CeCu2In (space group Fm-3m), neutral Cu-on-Ce antisite, 32-atom cell, from the pure elements; SevenNet-0 (machine-learned potential); formation energy 1.83 eV
CaLaPd5As2 (space group P4/mmm), neutral Pd vacancy (12-fold site), 36-atom cell, from the pure elements; r2SCAN+D3(BJ); formation energy 0.72 eV
Ag₆ClF₃Mo₂O₇ (space group No. 156), point defect Vac_F×, 38 atoms per supercell, pure elements as reference; LDA (remark: doubtful: it includes the strain energy of another functional's geometry); formation energy 4.44 eV
Ga₃NP₂ (space group No. 119), point defect N_P×, 30 atoms per supercell, pure elements as reference; r2SCAN; formation energy 0.15 eV
SSb₂Te₂, point defect Vac_S× (6-fold site) in a sheet, 40 atoms per supercell, pure elements as reference; LDA (remark: doubtful: it includes the strain energy of another functional's geometry); formation energy 2.09 eV
S₃Sn₂Tl₂ (space group No. 15), point defect Vac_S× (2-fold site), 28 atoms per supercell, pure elements as reference; MACE-MPA-0 (machine-learned potential); formation energy 1.86 eV
Al₂N₈Zn₃Zr₃ (space group No. 8), point defect Znᵢ×, 32 atoms per supercell, pure elements as reference; r2SCAN+rVV10; formation energy 2.89 eV
ordered CdS₀.₂₅Se₀.₇₅ (space group No. 6), point defect Vac_Se× (site 6 of 6), 32 atoms per supercell, pure elements as reference; TPSS (remark: doubtful: it includes the strain energy of another functional's geometry); formation energy 2.63 eV